DFT results

[DFT-HSE06] O-deficient site (V_O) with added S close to the a-Al2O3/a-InGaZnO4 interface, 0.7 Å into the amorphous InGaZnO4 from interface 2 (remark: one site in one model; the passivant doesn't stay bonded at the defect; its depth differs with its charge): partial charge of the sulfur atom from intrinsic atomic orbitals, charge state +4 = 0.84 e